First-principles data

compound & space group & case & functional & remark & result \\
\hline
bare monoclinic ZrO2(-111) & - & recoil ejection of O from the surface, kick along the outward normal to the O atom, which has 2 O-Zr bonds to the surface and is outermost, 1.33 nm² cell at 0 K & r²SCAN molecular dynamics & not checked against measurements & estimated final outward KE of ejected O following a recoil of 10.6 eV 0.38 eV; estimated final outward KE of ejected O following a recoil of 13.49 eV 3.49 eV \\
Al_In-H complex near the amorphous Al2O3/bixbyite In2O3(001) interface & - & 6.6 Å deep in bixbyite-phase In2O3, relative to interface 1 & HISS & one site in one model; a metastable level in HSE06; its depth differs with its charge; the same calculation in HSE06 missed its lab check & ε(+3/+2) − E_VBM of bixbyite In2O3 1.97 eV; ε(+2/+1) − E_VBM of bixbyite In2O3 0.54 eV \\
a 5-layer stack of WSe2 in AbA CaC BcB AbA BaB stacking & - & sites lettered from the bottom, anions in capitals & r²SCAN+rVV10 & not checked against measurements & interlayer binding energy per interface 22.05 meV/Å²; electrostatic potential jump from the vacuum below to the vacuum above 145.3 mV; out-of-plane 2D polarization (positive upward) 1.287 pC/m \\
the reaction N2H4* → 2 NH2* on Ru(0001) precovered with 1.9 (Cp) per nm² & - & 1.59 nm² cell & RPBE//rev-vdW-DF2 & any barrier to entering the layer is left out & TS energy vs. gas-phase reactant 0.09 eV \\
gas-phase reaction Ti(GeH3)Cl3 → TiCl3 + GeH3 & - & - & a collision-limit estimate on r²SCAN-D4//PBE0-D3(BJ) & not checked against measurements & maximum possible log10 k∞ at 200 °C, k∞ in s⁻¹ -0.6; maximum possible log10 k∞ at 300 °C, k∞ in s⁻¹ 2.6; maximum possible log10 k∞ at 400 °C, k∞ in s⁻¹ 4.9 \\
D0a Cu3Al & - & r2SCAN-optimized geometry with lattice parameters a < c < b & LAK & - & ballistic conductance per unit area across the (001) plane 0.913 ×10¹⁵ S/m²; ballistic conductance per unit area across the (100) plane 1.06 ×10¹⁵ S/m²; ballistic conductance per unit area across the (010) plane 0.917 ×10¹⁵ S/m²; ballistic conductance per unit area across the (110) plane 0.989 ×10¹⁵ S/m²; ballistic conductance per unit area across the (101) plane 1.00 ×10¹⁵ S/m²; ballistic conductance per unit area across the (011) plane 0.938 ×10¹⁵ S/m² \\
amorphous Si3N4 with 4.3 NH2 and 4.3 NH per nm² & - & reaction N-H* + Mo(NtBu)2(NMe2)2 → N-Mo(NtBu)2(NMe2)* + HNMe2 (Mo(NtBu)2(NMe2)2 = bis(tert-butylimido)bis(dimethylamido)molybdenum) at a full inhibitor layer of acetic acid (bound by AcOH + NH2* → C2H3O2* + NH3; 4.3 per nm²), 1.16 nm² cell & HSE06-D3(BJ)//r²SCAN+rVV10 & not checked against measurements; its edge-sharing tetrahedra may be unusually reactive; one patch of a glass that a learned potential made; the slab has a lower form & reaction energy from the separated reactants to the adsorbed products 1.16 eV; ΔEr for non-interacting reactants going to non-interacting products 0.28 eV \\
gas-phase dissociative electron attachment e⁻ + ZnEt2(AsH3) → ZnEt(AsH3) + C2H5⁻ & - & - & B2GP-PLYP-D3(BJ)//ωB97X-D3(BJ) & not checked against measurements & 0 K thermochemical limit for the reaction 3.13 eV \\
gas-phase dissociative ionization e⁻ + MoCl5(NHMe) → MoCl4(NHMe) + Cl⁺ + 2 e⁻ & - & - & PBE0-D3(BJ)//ωB97X-D3(BJ) & not checked against measurements & 0 K thermochemical limit for the reaction 14.27 eV \\
gas-phase dissociative ionization e⁻ + SnMe(NH2) → Sn(NH2)⁺ + CH3 + 2 e⁻ & - & - & ωB97M-V//ωB97X-D3(BJ) & not checked against measurements & 0 K thermochemical limit for the reaction 9.05 eV \\
ZnInGaO4 & R3m, No. 160 & Li_{i} center, ordered model, q = +1, n_def = 1×10²⁰ cm⁻³, without phonon-carrier scattering & HSE06 (partly with r²SCAN force constants) + T-matrix and Boltzmann transport & the same calculation in r2SCAN missed its lab check on dopants that give free carriers; the defect's scattering is probably a little low; the real, disordered material conducts heat much less well & in-plane (⊥ c) lattice thermal conductivity at 300 K 24.3 W/(m K); lattice contribution to the thermal conductivity in the c direction at 300 K 18.3 W/(m K) \\
2×1-reconstructed (100) face of silicon with each row consisting of identically oriented NH2–Si–Si–H dimers & - & band of the bend of SiH bonded to three Si (2 modes per cell) at the reacting site before the step N-H* + SiMe3(NMe2) → N-SiMe3* + HNMe2, 1.2 nm² surface cell & r²SCAN+rVV10 & not checked against measurements; this method's intensities are noisy on Si and Ge, and weak ones by twofold or more & IR intensity per cell with the field normal to the surface 0.3 km/mol \\
adsorbed NiI2 on Si-terminated NiSi2(111) & - & - & r²SCAN+rVV10//rev-vdW-DF2 & the same calculation in rev-vdW-DF2 missed its lab check on binding energies & adsorption free energy in the harmonic approximation at 200 °C and 10 Pa -1.95 eV; adsorption free energy in the harmonic approximation at 300 °C and 10 Pa -1.68 eV; adsorption free energy in the harmonic approximation at 400 °C and 10 Pa -1.41 eV \\
WSi2 & I4/mmm, No. 139 & Ge substituting for W at the (110) stacking fault, one half-crystal displaced by 1/4[1-11] relative to the other & RPBE on r²SCAN geometries & not checked against measurements & segregation energy at the site closest to the fault plane (negative = bound) -0.257 eV; E_seg at the most stable site near the fault, negative for binding -0.361 eV \\
calcium-doped HfO2 in the polar Pca2_1 phase, Ca on 6.25% of cation sites with compensating V_O on 3.12% of O sites & - & zero stress, single Hf30Ca2O62 SQS, single domain, axis 1 ∥ long axis, axis 3 ∥ P (fluorite reference) & DFT-LDA & not checked against measurements & elastic modulus C11 388 GPa; elastic modulus C22 382 GPa; elastic modulus C33 384 GPa; elastic modulus C23 134 GPa; elastic modulus C13 133 GPa; elastic modulus C12 162 GPa \\
Al,Y-codoped polar orthorhombic (Pca2_1) Hf0.5Zr0.5O2 with Al on 6.25% and Y on 6.25% of the cation sites and compensating vacancies on 3.12% of the O sites & - & zero stress, single Hf14Zr14Al2Y2O62 SQS, lowest-energy unconstrained switching path found, 32 f.u. reversed & r²SCAN+rVV10 & not checked against measurements & ferroelectric switching energy barrier 50.0 meV per formula unit \\
gas-phase reaction SiH2(CH3)2 → Si(CH3)2 + H2 & - & - & r²SCAN+rVV10//PBE0-D3(BJ) & the same calculation in ωB97M-V missed its lab check on main-group barriers & single-step activation enthalpy at 298 K 260.1 kJ/mol \\
elementary step CH3NHCH2* + * → CH3NHCH* + H* on Cu(111) & - & - & rev-vdW-DF2 & not checked against measurements & energy change of the surface reaction, each species adsorbed on its own 0.45 eV \\
Ca–Sb pair (neutral atoms, isolated) & - & pair potential normalized to the Coulomb repulsion of the bare nuclei, lowest electronic state obtained & scalar-relativistic r²SCAN & not checked against measurements & screening function at an interatomic distance of 2 Å 0.000421; screening function at an interatomic distance of 2.2 Å 0.000106; screening function at an interatomic distance of 2.4 Å -8.73e-05; screening function at an interatomic distance of 2.6 Å -0.000215 \\
bare (010) face of beta-phase Ga2O3 & - & reaction Ga* + 3 HCl(g) + pyridine(g) → Ga vacancy holding 3 H + GaCl3(py)(g) (py = pyridine) at a top Ga atom (originally bonded to 3 O), 1.37 nm² supercell & HSE06-D3(BJ)//r²SCAN+rVV10 & not checked against measurements; the surface is metastable, as it has a lower form & energy change of the overall reaction per etched atom -5.53 eV \\
process H2O2 + Zr(OH)3(OSi(OH)3) → Zr(OH)3(OOH) + Si(OH)4 in the aqueous phase & - & 1 M in pure H2O, no dissociation, no explicit solvent waters & ωB97M-V/C-PCM//B3LYP-D4 & checked against only a few measurements & ΔG of reaction (25 °C) 9.0 kJ/mol \\
NiSi & Pnma, No. 62 & free-standing (010) nanofilm (thickness 0.67 nm), slab of 4 atomic layers, ordered N adlayer (3.5 atoms/nm²) on the top surface, 300 K, transport along [100], projected onto atomic spheres & r2SCAN meta-GGA & - & fraction of the ballistic conductance carried by the adsorbed N atoms 1.6 %; relative contribution of atomic layer 1 from the top (nickel and silicon) to the ballistic conductance 19.5 %; relative contribution of atomic layer 2 from the top (nickel and silicon) to the ballistic conductance 21.6 %; relative contribution of atomic layer 3 from the top (nickel and silicon) to the ballistic conductance 24.0 %; relative contribution of atomic layer 4 from the top (nickel and silicon) to the ballistic conductance 33.3 % \\
an isolated pair of neutral P and Ca atoms & - & lowest electronic state found, relative to the separate atoms & scalar-relativistic ωB97M-V & not checked against measurements & interaction energy ΔE_int at 1 Å 81.30 eV; interaction energy ΔE_int at 1.1 Å 51.84 eV; interaction energy ΔE_int at 1.2 Å 33.47 eV; interaction energy ΔE_int at 1.3 Å 22.05 eV; interaction energy ΔE_int at 1.4 Å 14.86 eV; interaction energy ΔE_int at 1.5 Å 10.16 eV \\
the aqueous oxidation of the Si-Si bond of SiH2(OH)-Si(SiH3)3 (a cluster model of silicon) by HO2⁻ & - & 3 further explicit waters, etchant at 1 mol/L, multistep oxidation & r²SCAN-D4/SMD//B3LYP-D4 & this method missed its lab check & activation free energy at 25 °C (largest rise from the reactants or any earlier minimum) 39.1 kJ/mol; log10 of the per-bond transition state theory rate in s⁻¹ at 25 °C in 1 M etchant 5.9 \\